| Formula | Case | Theory | Remark | Result |
|---|---|---|---|---|
| amorphous InGaZnO4 (cooled at 270 K/ps) | O atom (neighbours Zn at 1.93 Å (which has 3 O), Zn at 2.02 Å (4 O), In at 2.10 Å (5 O), In at 2.25 Å (6 O); 2.25 Å from the defect) at an O vacancy (charge +2; the missing O was bonded to 1 In and 3 Zn; nearest metals Zn at 1.9 Å, Zn at 2.1 Å, In at 2.6 Å, Zn at 2.9 Å and Ga at 3.3 Å), 1 eV broadening, energy scale calibrated to ZnO's measured peak | r2SCAN with half a core hole | such values missed their lab check; a learned potential made the glass; includes a lasting rearrangement of the glass | O K-edge absorption onset at a cross section of 0.25 Mb 531.81 eV; O K-edge XAS centroid (528–548 eV) 538.57 eV; O K-edge NEXAFS peak position (1st of 5) 533.4 eV; position of the 2nd of 5 oxygen K-edge absorption peaks 535.3 eV; E_peak (O K-edge absorption, peak 3 of 5) 537.5 eV; position of the 4th of 5 absorption peaks at the O K edge 540.0 eV |
| amorphous In-Ga-Zn-O (In:Ga:Zn = 1:4:1) | O atom (of a hydroxyl; neighbours Ga at 1.87 Å (which has 4 O), In at 2.24 Å (6 O), Zn at 2.49 Å (4 O); H at 0.973 Å; 0.97 Å from the defect) at interstitial H (charge +1; as a hydroxyl; nearest metals Ga at 2.3 Å, Ga at 2.6 Å, In at 2.7 Å, Zn at 3.0 Å and Ga at 3.2 Å), broadened by 1 eV, energy scale aligned to the experimental peak of ZnO | r2SCAN with half a core hole | such values missed their lab check; a learned potential made the glass | O K-edge absorption onset at a cross section of 0.25 Mb 534.34 eV; O K-edge XAS centroid (528–548 eV) 540.21 eV; O K-edge NEXAFS peak position (1st of 2) 536.5 eV; position of the 2nd of 2 oxygen K-edge absorption peaks 539.8 eV |
| indium gallium oxide (amorphous, 1 In per 5 Ga) | O atom (neighbours Ga at 1.83 Å (which has 4 O), Ga at 1.85 Å (4 O), Ga at 1.98 Å (5 O)), defect-free, melt-quenched sample 1, broadened by 1 eV, energy scale aligned to the experimental peak of ZnO | r2SCAN with half a core hole | such values missed their lab check; a learned potential made the glass | O K-edge absorption onset at a cross section of 0.25 Mb 533.00 eV; O K-edge XAS centroid (528–548 eV) 539.23 eV; photon energy at the only peak of the oxygen K-edge X-ray absorption spectrum 536.2 eV |